Computed values

formula	case	method	remark	core-level Ni 2p3/2 binding energy (from the Fermi level, calibrated to one measured line) [eV]
bare Ru(0001)	Ni atom (bonded to 4 C, and to 3 Ru of the surface) of intact adsorbed NiCp2, coverage 0.99 per nm²	r2SCAN ΔSCF on r2SCAN+rVV10 geometries	its lab check passed, but had no case like this; partly dissociated, with a bond stretched by over 18%; its calibration, in a metal, may not carry over; less sure for a transition metal in a compound	852.55